Simulation summary

| Compound | Symmetry | Case | Theory | dNN(Si–Ge) at q = +2 [Å] | Si off-site displacement, q = +2 [Å] | dNN(Si–Ge) at q = 0 [Å] | Si off-site displacement, q = 0 [Å] | dNN(Si–Ge) at q = -2 [Å] | Si off-site displacement, q = -2 [Å] |
|---|---|---|---|---|---|---|---|---|---|
| GeAsSe | Pnna | Si(Se) center | DD-RSH-CAM | 2.33 | 1.09 | 2.36 | 0.76 | 2.40 | 0.37 |